According to r²SCAN, Al₂GeNi₃ [Cmcm] has an E_form of -0.47 eV atom⁻¹.
According to GGA-PBE, the (111) surface of CeRh3 [Pm-3m] has a specific surface energy of 1.56 J/m².